Y₃O₄At (space group P4/mmm) was studied in PBEsol, where its ΔHf equals -3.24 eV per atom. Within PBEsol, Pd5Al (space group Cmmm) is found to have a ΔHf of -0.45 eV per atom. Pt2Si3 (space group P-4c2) was studied in PBEsol, where its ΔHf equals -0.28 eV per atom. anti-ThCr2Si2-type La₂BiO₂ was studied in vdW-DF, where its ΔHf equals -2.85 eV per atom. PtTaBr6 (space group C2/m) was studied in HSE06 (remark: doubtful: it includes the strain energy of another functional's geometry), where its ΔHf equals -0.71 eV per atom. Within PET-MAD-S 1.6 (machine-learned potential), Tl₂Se₅ (space group C2/m) is found to have a ΔHf of -0.22 eV per atom. Within PET-OMat-S (machine-learned potential), TiNbCo3Al3 (space group Pmm2) is found to have a ΔHf of -0.25 eV per atom. VPt (space group P4/mmm) was studied in HSE06 (remark: doubtful: it includes the strain energy of another functional's geometry), where its ΔHf equals -0.68 eV per atom.